{"formula": "vapor-phase conversion of MoOCl3 and CH3 into MoOCl2 and CH3Cl by an abstraction mechanism", "xc": "ωB97M-V//ωB97X-D3(BJ)", "remark": "this method missed its lab check on transition metals' reaction enthalpies", "reaction enthalpy at 298 K [kJ/mol]": -42.3, "Gibbs energy of reaction at 100 °C and 1 bar [kJ/mol]": -42.7, "Gibbs energy of reaction at 200 °C and 1 bar [kJ/mol]": -42.7, "Gibbs energy of reaction at 300 °C and 1 bar [kJ/mol]": -42.4, "Gibbs energy of reaction at 400 °C and 1 bar [kJ/mol]": -41.9}